| compound | space group | system | method | result |
|---|---|---|---|---|
| BaZnO₂ | P3₁21 | -2.4% biaxial strain in the (10-10) plane, other dimensions held | PBEsol | E_strain 13.41 meV per atom; half-trace of the in-plane stress tensor (compression negative) -5.446 GPa |
| double perovskite MgLa₂GeO₆ | - | -2% biaxial strain in the (0001) plane | PBEsol | E_strain 10.68 meV per atom; half-trace of the in-plane stress tensor (compression negative) -7.249 GPa |
| Ba₂LaTaO₆ | P2₁/c | +2.4% biaxial strain in the (010) plane | PBEsol | E_strain 11.51 meV per atom; half-trace of the in-plane stress tensor (compression negative) 4.838 GPa |
| MgPt₄PdSb | P4/mmm | -0.75% biaxial strain in the (001) plane | MACE-MPA-0 (machine-learned potential) | E_strain 1.125 meV per atom; half-trace of the in-plane stress tensor (compression negative) -1.424 GPa |
| NaPuCO₅ | P6₃/mmc | +3.6% biaxial strain in the (11-20) plane | PET-OMat-S (machine-learned potential) | E_strain 6.368 meV per atom; half-trace of the in-plane stress tensor (compression negative) 1.917 GPa |
| In₃Al₃Se₂Te₄ | Cm | -1% biaxial strain in the (001) plane | r²SCAN+D3(BJ) | E_strain 1.181 meV per atom; half-trace of the in-plane stress tensor (compression negative) -0.583 GPa |
| gray As | R-3m | +3% uniaxial strain along [11-20] | r²SCAN+D3(BJ) | E_strain 5.505 meV per atom; uniaxial stress σ (positive in tension) 2.893 GPa |
| InAl₃SbAs₃ | P3m1 | -1% biaxial strain in the (0001) plane | PET-MAD-S 1.6 (machine-learned potential) | E_strain 2.185 meV per atom; half-trace of the in-plane stress tensor (compression negative) -1.376 GPa |